First-principles data

Compound; System; Theory; Remark; Result
HfO2 (polar orthorhombic, No. 29) doped with Ca and W on 6.25% and 6.25% of the cation sites respectively; σ = 0, Hf28Ca2W2O64 SQS (one configuration), homogeneous P reversal through Pbcm, O anions traversing the metal planes; LDA; not checked against measurements; "switching barrier 150.2 meV per formula unit; energy of the reversed state relative to the start, with the dopants left in place 0.4 meV per formula unit; spontaneous polarization (half the charge switched along c) 67.6 μC/cm²"
(Mg, Hf)-codoped w-AlN with Mg on 8.33% and Hf on 8.33% of cation sites; (0001) film with ε_xx = ε_yy = -2% in the film plane, one Al40Mg4Hf4N48 SQS supercell, all dipoles reversed together via the layered hexagonal structure; r2SCAN+rVV10; not checked against measurements; "switching barrier 476.8 meV per formula unit; energy of the reversed state relative to the start, with the dopants left in place 6.2 meV per formula unit; spontaneous polarization (half the charge switched along c) 135.3 μC/cm²"
gallium-doped wurtzite Zn0.67Mg0.33O (4.17% of the cation sites) with 2.08% compensating cation vacancies; zero pressure, single Zn29Mg16Ga2O48 SQS realization, uniform (no nucleation or domain walls) switching through the layered hexagonal structure; HSE06 on r2SCAN+rVV10 geometries; not checked against measurements; switching barrier 56.4 meV per formula unit
polar orthorhombic (Pca21) Hf0.5Zr0.5O2 with Pr on 6.25% of the cation sites and compensating vacancies on 1.56% of the O sites; stress-free, one quasi-random Hf15Zr15Pr2O63 cell, uniform polarization reversal through the tetragonal structure; r2SCAN; "not checked against measurements; the tetragonal structure is distorted"; "switching barrier 51.8 meV per formula unit; energy of the reversed state relative to the start, with the dopants left in place 35.4 meV per formula unit; spontaneous polarization (half the charge switched along c) 46.1 μC/cm²"
ZrO2 (polar orthorhombic, No. 29) doped with Sc and Mo on 6.25% and 3.12% of the cation sites respectively; all stresses relaxed to zero, one SQS model Zr29Sc2MoO64, homogeneous (not domain-wall) switching with polar and spacer layers swapped; PBEsol; "not checked against measurements; another path to the same state is lower"; switching barrier 91.0 meV per formula unit
wurtzite Al0.67Sc0.33N with Si on 4.17% of the cation sites and C on 4.17% of the anion sites; stress-free, one quasi-random Al30Sc16Si2C2N46 cell, uniform polarization reversal through the layered hexagonal structure; r2SCAN+rVV10; not checked against measurements; "switching barrier 112.6 meV per formula unit; energy of the reversed state relative to the start, with the dopants left in place 17.2 meV per formula unit; spontaneous polarization (half the charge switched along c) 108.9 μC/cm²"